The reaction O-H* + HfCl4 → O-HfCl3* + HCl at a full inhibitor layer of aniline (bound by aniline → C6H6N* + H*; 1.4 per nm²), less one molecule per cell, on dried amorphous SiO₂ surface exposing strained Si sites (free OH density 1.4 nm⁻²) (1.45 nm² supercell) was studied in rev-vdW-DF2//r2SCAN+rVV10 (remark: not checked against measurements; one patch of a glass that a learned potential made; the slab has a lower form), where its ΔE‡ relative to the separated reactants equals -0.08 eV, its activation energy Ea referenced to the adsorbed state equals 1.13 eV, its ΔETS, inhibited minus uninhibited surface, each at its best site equals 0.13 eV, its adsorbed-product state energy with respect to the isolated reactants equals -0.61 eV and its ΔEr for non-interacting reactants going to non-interacting products equals -0.15 eV.

Within rev-vdW-DF2//r2SCAN+rVV10, the reaction HfCp2Cl2 → Hf(C5H5)2Cl* + Cl* (HfCp2Cl2 = dichlorobis(cyclopentadienyl)hafnium) at a full inhibitor layer of acetic acid (bound by AcOH → C2H3O2* + ½ H2; 7.4 per nm²) on bare tungsten(110) (1.48 nm² supercell) (remark: not checked against measurements; from a constrained structure, not a true saddle) is found to have a ΔE‡ relative to the separated reactants of 6.01 eV and an activation energy Ea referenced to the adsorbed state of 6.47 eV.

The reaction O-H* + Mo(NtBu)2(NMe2)2 → O-Mo(NtBu)2(NMe2)* + HNMe2 (Mo(NtBu)2(NMe2)2 = bis(tert-butylimido)bis(dimethylamido)molybdenum) at a full inhibitor layer of bis(dimethylamino)dimethylsilane (bound by SiMe2(NMe2)2 + H* → SiC4H12N* + C2H7N; 1.8 per nm²) on non-crystalline Al₂O₃ with 7.2 surface OH groups per square nanometer (1.11 nm² supercell) was studied in ωB97M-V//r2SCAN+rVV10 (remark: not checked against measurements; an unconfirmed saddle; one patch of a glass that a learned potential made; the slab has a lower form), where its ΔE‡ relative to the separated reactants equals 0.33 eV and its ΔETS, inhibited minus uninhibited surface, each at its best site equals 1.57 eV.

The reaction Hf(NEtMe)4 → Hf(NEtMe)3* + NEtMe* (Hf(NEtMe)4 = tetrakis(ethylmethylamido)hafnium) at a full inhibitor layer of acetylacetone (enol) (bound by Hacac → C5H7O2* + ½ H2; 2.5 per nm²), less one molecule per cell, on bare ruthenium(0001) (1.57 nm² supercell) was studied in rev-vdW-DF2//r2SCAN+rVV10 (remark: not checked against measurements; from a constrained structure, not a true saddle), where its ΔE‡ relative to the separated reactants equals 0.24 eV, its activation energy Ea referenced to the adsorbed state equals 1.35 eV and its ΔETS, inhibited minus uninhibited surface, each at its best site equals 2.56 eV.

The reaction [C2H3O2]* + HfCp(OMe)3 → OMe* + [C2H3O2]Hf(C5H5)(OMe)2 (HfCp(OMe)3 = (cyclopentadienyl)trimethoxohafnium) at a full inhibitor layer of acetic acid (bound by AcOH + NH2* → C2H3O2* + NH3; 4.3 per nm²) on NH₂/NH-terminated amorphous Si₃N₄ (4.3 NH₂/nm², 4.3 NH/nm²) (1.16 nm² supercell) was studied in rev-vdW-DF2//r2SCAN+rVV10 (remark: not checked against measurements; a higher saddle may lie on the way; from a constrained structure, not a true saddle; its edge-sharing tetrahedra may be unusually reactive; one patch of a glass that a learned potential made; the slab has a lower form), where its ΔE‡ relative to the separated reactants equals 0.78 eV and its activation energy Ea referenced to the adsorbed state equals 1.38 eV.